Simulation summary

1. fcc iridium (Fm3̄m), substitutional Ta atom, 1/27 substitution: OFR2 (remark: doubtful: it includes the strain energy of another functional's geometry) substitution energy -2.51 eV
2. pyrite-type SnO2 (Pa-3), Rh substituting for Sn, 1 in 16: DFT-r2SCAN substitution energy 3.56 eV
3. (100) AlFe₆Ga₂ surface (C2/m), thickness t = 5.9 Å: DFT-r2SCAN net magnetic moment 1.77 μB/atom
4. Mo₃RbS₃ (P6₃/m), Mn dopant on a Mo site, 16.7% Mn-doped: DFT-PBEsol net spin moment of the cell 1 μB, largest spin moment on one atom 1.220 μB
5. Cs2NiPo2 (Immm): DFT-PBEsol volume 38.0 Å³/atom
6. Al₅Mo₂Ru (P4/mmm), Pd dopant on a Ru site, 1/4 substitution: optB88-vdW (remark: doubtful: it includes the strain energy of another functional's geometry) substitution energy -0.84 eV
7. (001) MoO₂Rb₂S₂ surface (C2/c), thickness t = 8.4 Å: DFT (LDA) (remark: doubtful: it includes the strain energy of another functional's geometry) surface energy 0.20 J/m2
8. 2H-NbSe2 (P63/mmc), P substituting for Se, 1 in 36: PET-OMAD-S (machine-learned potential) (remark: doubtful: it includes the strain energy of another functional's geometry) substitution energy 1.54 eV
9. Cr3Fe2Al6 (Immm): PBEsol+DMFT largest lasting moment of a d shell in the paramagnet 3.223 μB, largest instantaneous moment of a d shell 3.488 μB
10. ordered AlAs₀.₅Sb₀.₅ (R3̄m): DFT-r2SCAN bulk modulus 77 GPa
11. beta-quartz GeO2 (P6222): DFT-PBEsol mean electron effective mass 0.39 m_e
12. ZnAl4As4Se (R3m): DFT-HSE06 calculated band gap 2.14 eV